Computed values

Compound  Symmetry  System  Theory  Remark  Result
MnSb$_{4}$ (110) surface  C2/m, no. 12  film thickness 11.8 Å  PET-OMat-S (machine-learned potential)  -  E$_{surf}$ 0.6 J/m2
PdAu  -  slab model of the (11-20) surface, approximately 8 Å thick, {110} in cubic notation, with nickel replacing the outermost palladium  PBEsol  -  nearest-neighbor distance averaged over all atoms 2.610 Å; thickness d from the bottommost to the topmost atom 6.947 Å; nearest-neighbour distance from a substitution site to the rest of the slab 2.458 Å
Ta$_{5}$NbN$_{6}$ (10-10) surface  P-62m, no. 189  film thickness 4.5 Å  PBEsol  -  electron work function 4.6 eV
CeRh2P2  P4/nmm  (100) surface, 8.2 Å film  MS2  doubtful  electron work function 3.8 eV